DFT results

We ran r²SCAN on PtMg2Si in P63/mmc, no. 194 and found that its crystallographic density Dx is 6.70 g cm⁻³, its energy above the convex hull of competing phases is -12 meV atom⁻¹, its atomization energy per atom is 4.11 eV per atom and its Fermi-level density of states is 0.20 per eV per atom.
We ran PBEsol on Sn15Ca16SiO48 in P-1, no. 2 and found that its crystallographic density Dx is 5.49 g cm⁻³ and its energy above the convex hull of competing phases is 21 meV atom⁻¹.
When BeZnO2 in I-42d, no. 122 is calculated with r²SCAN, the crystallographic density Dx is 4.93 g cm⁻³, the energy above the convex hull of competing phases is 43 meV atom⁻¹ and the atomization energy per atom is 5.00 eV per atom.
Experimentally, NbBO4 (I41/amd) has a density of 5.27 g/cm³ (zircon type, X-ray density). When NbBO4 in I41/amd, no. 141 is calculated with r2SCAN+rVV10, the crystallographic density Dx is 5.26 g cm⁻³, the energy above the convex hull of competing phases is -73 meV atom⁻¹ and the atomization energy per atom is 6.94 eV per atom.
When Zn3CdAu6 in P21/m, no. 11 is calculated with r²SCAN, the crystallographic density Dx is 14.87 g cm⁻³, the energy above the convex hull of competing phases is 8 meV atom⁻¹, the atomization energy per atom is 2.80 eV per atom and the Fermi-level density of states is 0.25 per eV per atom.
We ran r²SCAN on Ba12CoRu3O28 in P1 and found that its crystallographic density Dx is 5.90 g cm⁻³, its energy above the convex hull of competing phases is 167 meV atom⁻¹, its atomization energy per atom is 4.86 eV per atom and its Fermi-level density of states is 0.30 per eV per atom.
When TbLiSe2 in R-3m, no. 166 is calculated with r²SCAN, the crystallographic density Dx is 5.76 g cm⁻³ and the energy above the convex hull of competing phases is -50 meV atom⁻¹.
When ZrTi7N8 in Fm-3m is calculated with PBEsol, the crystallographic density Dx is 5.80 g cm⁻³, the energy above the convex hull of competing phases is 31 meV atom⁻¹ and the Fermi-level density of states is 0.42 per eV per atom.
When Au4KCs12 in Im-3, no. 204 is calculated with r²SCAN, the crystallographic density Dx is 3.01 g cm⁻³, the energy above the convex hull of competing phases is 28 meV atom⁻¹, the atomization energy per atom is 1.49 eV per atom and the Fermi-level density of states is 0.83 per eV per atom.
When Pm2MgSe4 in Fd-3m is calculated with r2SCAN+rVV10, the crystallographic density Dx is 5.07 g cm⁻³ and the energy above the convex hull of competing phases is 78 meV atom⁻¹.
When Sc3Sb in Cmcm, no. 63 is calculated with r2SCAN+rVV10, the crystallographic density Dx is 4.55 g cm⁻³, the atomization energy per atom is 4.51 eV per atom and the Fermi-level density of states is 0.926 per eV per atom.
We ran r²SCAN on HfCrCuSe4 in Imma, no. 74 and found that its crystallographic density Dx is 6.66 g cm⁻³, its energy above the convex hull of competing phases is 5 meV atom⁻¹ and its atomization energy per atom is 4.42 eV per atom.
When GaKSb4 in Pnma, no. 62 is calculated with r2SCAN+rVV10, the crystallographic density Dx is 5.12 g cm⁻³ and the atomization energy per atom is 2.81 eV per atom.
When SmNdTe3 in Pnma, no. 62 is calculated with r2SCAN+rVV10, the crystallographic density Dx is 7.05 g cm⁻³ and the energy above the convex hull of competing phases is -6 meV atom⁻¹.
We ran r²SCAN on cubic double perovskite TaAlSr2O6 and found that its crystallographic density Dx is 6.74 g cm⁻³, its energy above the convex hull of competing phases is -55 meV atom⁻¹ and its atomization energy per atom is 6.59 eV per atom.
Experiment gives Li2C2 (Immm) a density of 1.3 g/cm³ (orthorhombic). When Li2C2 in Immm, no. 71 is calculated with r²SCAN, the crystallographic density Dx is 1.35 g cm⁻³, the energy above the convex hull of competing phases is 11 meV atom⁻¹ and the atomization energy per atom is 4.67 eV per atom.
When SnPb3Te4 in Pm-3m, no. 221 is calculated with r2SCAN+rVV10, the crystallographic density Dx is 7.72 g cm⁻³, the energy above the convex hull of competing phases is 5 meV atom⁻¹ and the atomization energy per atom is 3.28 eV per atom.
We ran r2SCAN+rVV10 on Ag2GeSe2S in Cmc21, no. 36 and found that its crystallographic density Dx is 5.54 g cm⁻³, its energy above the convex hull of competing phases is 31 meV atom⁻¹ and its atomization energy per atom is 3.37 eV per atom.
We ran r²SCAN on IrHf3 in I-42m, no. 121 and found that its crystallographic density Dx is 15.03 g cm⁻³, its energy above the convex hull of competing phases is 28 meV atom⁻¹, its atomization energy per atom is 7.13 eV per atom and its Fermi-level density of states is 0.95 per eV per atom.
We ran r2SCAN+rVV10 on In36RuTe18Se17 in P3m1 and found that its crystallographic density Dx is 5.76 g cm⁻³, its energy above the convex hull of competing phases is 63 meV atom⁻¹, its atomization energy per atom is 3.15 eV per atom and its Fermi-level density of states is 0.11 per eV per atom.
When Bi2SrO6 in P-31m, no. 162 is calculated with r2SCAN+rVV10, the crystallographic density Dx is 7.01 g cm⁻³, the energy above the convex hull of competing phases is 34 meV atom⁻¹ and the atomization energy per atom is 4.19 eV per atom.
In experiments on BiBaO3 (orthorhombic), the density is 7.88 g/cm³. We ran r²SCAN on BiBaO3 in Pm-3m, no. 221 and found that its crystallographic density Dx is 7.83 g cm⁻³, its energy above the convex hull of competing phases is 28 meV atom⁻¹, its atomization energy per atom is 4.51 eV per atom and its Fermi-level density of states is 0.16 per eV per atom.
In experiments on Gd2W3O12 (C2/c), the density is 7470 kg/m³. We ran r²SCAN on Gd2W3O12 in C2/c and found that its crystallographic density Dx is 7.45 g cm⁻³, its energy above the convex hull of competing phases is -14 meV atom⁻¹ and its atomization energy per atom is 6.72 eV per atom.
We ran r²SCAN on α-Cu2BaS2 and found that its crystallographic density Dx is 5.67 g cm⁻³, its energy above the convex hull of competing phases is 9 meV atom⁻¹ and its atomization energy per atom is 4.27 eV per atom.